Cs2PbCl2Br2 [I4/mmm] by DFT-HSE06 => volume per atom 42.2 Å³/atom